DFT results

Calculations on CaHfBr6 [P-31m] with HSE06 hybrid DFT yield a computed electronic band gap of 3.9 eV.
Calculations on Rb2SnAs2O6 [P-3m1] with r²SCAN+rVV10, calibrated yield a ¹¹⁹Sn isomer shift of 0.15 mm/s.
Calculations on TaMo7 [Immm] with r2SCAN meta-GGA yield a formation enthalpy of -0.1 eV atom⁻¹.
Calculations on Ba3Ti3O6(BO3)2 [P-62m] with HSE06 hybrid DFT yield a computed lowest direct bandgap of 4.15 eV.
With r2SCAN meta-GGA, we obtain for KSi [I41/acd] a LTC in the direction of easiest heat flow at 300 K from the phonon Boltzmann equation at the r2SCAN level of 0.69 W m⁻¹ K⁻¹.
Calculations on Lu3Fe7Co2 [R-3m] with r2SCAN meta-GGA yield an average volume per atom of 15 Å³/atom.
With r²SCAN+rVV10, we obtain for Hg2BeTe3 [Cc] (temperature: 300) a LTC in the direction of easiest heat flow at 300 K from the phonon Boltzmann equation at the r2SCAN level of 0.76 W m⁻¹ K⁻¹, an isotopically pure average lattice thermal conductivity at 300 K (r2SCAN, BTE) of 0.67 W m⁻¹ K⁻¹, a Γ_4ph/Γ_total of heat-carrying phonons at 300 K (r2SCAN, BTE) of 28.0 %, a phonon mean free path at 50% cumulative lattice thermal conductivity at 300 K (BTE, r2SCAN) of 46.3 nm, a κ_ph,a (300 K, r2SCAN BTE) of 0.66 W m⁻¹ K⁻¹ and a b-axis κ_l at T = 300 K obtained by solving the BTE with the r²SCAN functional of 0.61 W m⁻¹ K⁻¹.
Calculations on YPtGa5 [P4/mmm] with r2SCAN meta-GGA yield a shear elastic modulus of 43 GPa and a modulus of elasticity in tension of 111 GPa.
With an index that was given by hand, we obtain for chalcopyrite CdSiAs2 (gap: HSE06, wavelength: 365, pitch: 164, height: 292) (remark: with an index that was given by hand) a zone efficiency of a planar lens at 365 nm of 18.6 %, a refractive index n of the film at 365 nm of 1.80 and a film k at 365 nm of 3.62.
Calculations on ordered ZnTe0.5S0.5 [P-4m2] with a model fitted to full electron-phonon transport (PBEsol, on bands fitted to HSE06's, with spin-orbit coupling) yield an optimal orientation-averaged n-type S²σ from a model fitted to full e-ph matrix elements of 5.6 μW/(cm K²).
Calculations on CrTa2O6 [P4_2/mnm] with r2SCAN meta-GGA yield a magnetic moment per atom of 0.0 μ_B/atom.
Calculations on Co2Sn3Te3 [R-3] with r2SCAN meta-GGA yield a bulk modulus B of 80 GPa.